First-principles data

The (Ta_Hf + La_Hf) complex in o-HfO2 (space group Pca2_1) (lowest-energy structure taken separately for each charge) was studied in DFT-HSE06 (remark: not checked against measurements), where its change in defect formation energy at -1.5% volumetric strain under hydrostatic deformation, charge state 0 equals 227 meV, its change in defect formation energy at +1.5% volumetric strain under hydrostatic deformation, charge state 0 equals -228 meV, its strain-induced shift in formation energy under -2% in-plane biaxial strain on (001), charge state q = 0 equals 396 meV, its strain-induced shift in formation energy under +2% in-plane biaxial strain on (001), charge state q = 0 equals -434 meV, its formation energy relative to the unstrained crystal at -1% strain under [100] uniaxial stress, defect charge 0 equals 66 meV and its formation energy relative to the unstrained crystal at +1% strain under [100] uniaxial stress, defect charge 0 equals -70 meV.
The reaction Si-H* + SiH3(NiPr2) → Si-SiH3* + HNiPr2 (ligand exchange on a hydrogen-ended surface) on Si0.5Ge0.5(100)-(2×1):H surface (one H per dimer atom) (1.22 nm² surface cell) was studied in r2SCAN+rVV10 (remark: not checked against measurements; a higher saddle may lie on the way; one random arrangement of the alloy; the by-product is still bonded), where its activation energy of the reverse reaction starting from the adsorbed products equals 0.48 eV.
Within LAK on r2SCAN geometries, a Ga atom (bonded to 4 O at 1.83 to 1.93 Å) in amorphous In-Ga oxide (In:Ga = 2:1) (defect-free, quenched sample 6) (remark: such values missed their lab check; a learned potential made the glass) is found to have a C_Q(⁷¹Ga) of 27.5 MHz.
Within transition-state theory on rev-vdW-DF2//r2SCAN+rVV10, the reaction O-Ti(OEt)3* + H → O-Ti(OEt)2* + EtOH (ligand's removal by a hydrogen atom; following O-H* + Ti(OEt)4 → O-Ti(OEt)3* + EtOH; the grafted Ti is bonded to one O of the surface) on α-cristobalite SiO2(101) with 4.9 single silanols per nm² (1.63 nm² cell) (remark: not checked against measurements) is found to have a log10(r/s⁻¹) per free site from the gas at 1 Torr and 100 °C of 3.7, a log10(r/s⁻¹) per free site from the gas at 1 Torr and 200 °C of 3.9, a log10(r/s⁻¹) per free site from the gas at 1 Torr and 300 °C of 4.0 and a log10(r/s⁻¹) per free site from the gas at 1 Torr and 400 °C of 4.1.
Within DFT-HSE06, the (v_Ge + Si_Ge) complex in tetragonal GeO2 (charge -3, spin 1/2, about C1 symmetry, nucleus: Ge with 6 O at 1.77 to 1.95 Å, 3.55 Å from the atom with the most spin) is found to have a CQ(⁷³Ge) of 48.8 MHz, an asymmetry of the EFG tensor of 0.46 and a N↑ − N↓ in the atom's Voronoi cell of 0.000 electrons.
The (v_Al + N_O) complex in theta-Al2O3 (charge +1, spin 1/2, on the Al site with 4 O at a mean 1.77 Å and the O site with 3 Al at a mean 1.83 Å, about C1 symmetry, nucleus: O with 1 N at 1.20 Å and 2 Al at 2.00 to 2.07 Å, 1.2 Å from the atom with the most spin) was studied in PBEsol on HSE06 geometries (remark: the sign means little, as η is near 1), where its quadrupolar coupling constant χ of oxygen-17 equals -5.23 MHz.
Within DFT-HSE06, P on Ge's site next to P on Ge's site in diamond-cubic Ge (space group Fd-3m) (net spin 0 μB at charge +2 and 1 μB at charge +1) (remark: the pair isn't bound at some charges) is found to have a configuration-coordinate difference ΔQ between the q = +2 and q = +1 equilibrium geometries of 3.58 amu^½ Å and a largest atom displacement on changing charge state, +2/+1 of 0.20 angstrom.
An O atom (neighbours In at 2.09 Å (which has 5 O), In at 2.21 Å (5 O), In at 2.25 Å (5 O), In at 2.29 Å (6 O); 2.47 Å from the defect) at an O vacancy with one H 3.4 Å away (charge -1; as H on metal; the missing O was bonded to 3 In and 1 Zn; the metals nearest to the vacant site are In at 1.7 Å, In at 2.0 Å, In at 2.4 Å, In at 2.5 Å and Zn at 3.7 Å) in amorphous In-Zn oxide (In:Zn = 5:1) was studied in HSE06 ΔSCF on r2SCAN geometries (remark: not checked against measurements; a learned potential made the glass; the structure isn't a minimum in HSE06; it may ionize in a larger cell; metals trap two of the electrons, and in HSE06 such forms are almost never as stable as charge +1; without the cell's charged background, about 0.2 eV higher per unit of positive charge), where its O 1s XPS binding energy shift vs. the mean over O atoms in the defect-free film equals 0.12 eV.
Within DFT (LDA), an antiparallel bilayer of GaSe-type AlSe on ZrS2 in AbC CbbC stacking (sites lettered from the bottom, anions in capitals, strained to a common lattice) (remark: not checked against measurements) is found to have an energy relative to AbC AccA stacking of 59.12 meV per unit cell, an interlayer separation measured between the facing planes of atoms of 3.523 angstrom and a potential step ΔV (upper minus lower vacuum) of 272.9 mV.
a-ZrO2/a-Al2O3 interface with a nearby oxygen vacancy (0.1 Å deep in a-Al2O3, measured from interface 1) was studied in HISS (remark: one site in one model; the glass itself may hold the carrier; the defect moves or rebonds away from this site; the same calculation in HSE06 missed its lab check), where its thermodynamic charge-state transition energy (+1/-1) measured from the valence band top of amorphous ZrO2 equals 5.60 eV.
Within RPBE//r2SCAN+rVV10, a neutral Y atom on Ga's site in GaN(0001)-(2×2)-Ga_ad, clean surface (1.05 nm² surface cell) (remark: r2SCAN+rVV10 missed its lab check; includes a rearrangement of the surface) is found to have a segregation energy E(adatom-bearing top-layer site) − E(atomic layer 5) of -0.33 eV, a ΔE(5 → 1, threefold site) for segregation between atomic layers (negative if favourable) of -1.71 eV and a fifth-to-third atomic layer segregation energy ΔE_seg (negative when energetically favored) of -0.12 eV.
N_O with added H near the a-HfO2/a-In3GaZn2O8 interface (0.5 Å deep in a-In3GaZn2O8, measured from interface 1) was studied in TASK (remark: one site in one model; a metastable level in HSE06; the glass itself may hold the carrier; the passivant doesn't stay bonded at the defect; includes a wider rearrangement of the stack; the same calculation in HSE06 missed its lab check), where its thermodynamic charge-state transition energy (+6/+5) measured from the valence band top of amorphous In3GaZn2O8 equals 0.96 eV, its thermodynamic charge-state transition energy (+3/+2) measured from the valence band top of amorphous In3GaZn2O8 equals 0.49 eV and its thermodynamic charge-state transition energy (+2/+1) measured from the valence band top of amorphous In3GaZn2O8 equals 0.03 eV.